formula & symmetry & case & experiment & theory & remark & electron effective mass [m_e] \\
\hline
zinc-blende CdS & #216 & strained +2.25% in shear between [110] and [001] & unstrained CdS (wurtzite, P63mc): electron mass 0.21 m_e (300 K) & PBEsol & - & 0.11 \\
Pb$_4$Nb$_2$O$_9$ & #176 & - & - & PBEsol & doubtful & 5.12 \\
BiTaO$_4$ & #141 & - & - & MS0 & - & 0.52 \\
BN & #187 & uniaxial [1-100] strain of +3%, laterally clamped & - & HSE06 & doubtful & 0.71 \\
davemaoite (CaSiO$_3$) & #221 & ε_[001] = -3%, uniaxial & - & TASK & - & 0.66 \\
GeP$_2$O$_6$F$_2$ & #147 & - & - & r2SCAN+D3(BJ) & - & 0.76 \\
HfZr$_2$SiC$_4$ & #156 & at p = 5 GPa & - & HSE06 & - & 0.52 \\
Ga$_2$TeSe & #187 & - & - & r2SCAN+D3(BJ) & - & 0.13 \\